1. rutile TiO2, Mn dopant on a Ti site, charge 0, spin 3/2, about D2h symmetry, nucleus: Mn with 6 O at 1.90 to 1.93 Å, part of the defect and with the most spin: r2SCAN on HSE06 geometries (remark: transition-metal guests' couplings missed their lab check; the orbital term is left out, and may be large) ⁵⁵Mn isotropic hyperfine coupling constant -112 MHz, ⁵⁵Mn dipolar HFC constant (A∥ − A_iso)/2 2.07 MHz